Calculated properties

A neutral Zn atom on In's site in clean InSb (110) (in-plane supercell area 1.80 nm²) was studied in r2SCAN+rVV10 (remark: this method missed its lab check), where its E$_{seg}$ (layer 6 → top layer), negative if favorable equals 0.06 eV, its 6th-to-2nd-layer segregation energy, negative when segregation is favoured equals 0.11 eV, its E(layer 3) − E(layer 6) equals 0.01 eV and its segregation energy from layer 6 to layer 4, negative if favorable equals -0.01 eV.

Within r2SCAN+rVV10, a neutral Sb atom on As's site in clean AlAs(110) (1.36 nm² cell) (remark: this method missed its lab check) is found to have an E$_{seg}$ (layer 6 → top layer), negative if favorable of -0.45 eV, a 6th-to-2nd-layer segregation energy, negative when segregation is favoured of -0.07 eV, an E(layer 3) − E(layer 6) of -0.09 eV and a segregation energy from layer 6 to layer 4, negative if favorable of -0.02 eV.